Within r²SCAN+rVV10, trigonal AgScSe2 (0001) covered by trigonal BaMg2P2 (0001), lattice match 2 is found to have a work of separation of 1.26 J/m², a shortest distance across of 2.41 Å and an interface dipole of 0.160 eV.